DFT results

We ran HSE12 on AgCu$_2$In$_5$ (Cm) (-0.8% biaxial strain in the (001) plane) (remark: doubtful: the k-mesh, or the interpolation on it, may be too coarse) and found that its DOS within ~0.2 eV of E$_F$ is 0.270 states/eV per atom.
We ran HSE06 on Ti2AlC MAX phase (P63/mmc) (-3% uniaxial strain along [1-100]) and found that its DOS within ~0.2 eV of E$_F$ is 0.243 states/eV per atom, its strain-induced change in total energy is 13.44 meV/atom and its uniaxial stress (tension positive) is -10.34 GPa.